transition-state theory on PBEsol with r²SCAN+rVV10's prefactor gives a single Bi adatom on Ag(100) (remark: the same calculation in r2SCAN+rVV10 missed its lab check on barriers) a jump rate per path along the easiest diffusion direction at 25 °C of 4.4 s⁻¹, a jump rate per path along the easiest diffusion direction at 100 °C of 930 s⁻¹, a jump rate per path along the easiest diffusion direction at 250 °C of 420000 s⁻¹ and a jump rate per path along the easiest diffusion direction at 400 °C of 1.2e+07 s⁻¹.